Compound	Space group	Theory	Mean on site force constant (N) [N/m]	Mean on site force constant (H) [N/m]	Mean on site force constant (Hg) [N/m]	Mean on site force constant (C) [N/m]	Mean on site force constant (O) [N/m]	Mean on site force constant (Cl) [N/m]
triclinic C12H10Cl2HgN2O4	P-1	r2SCAN+rVV10	629	225	91	819	490	51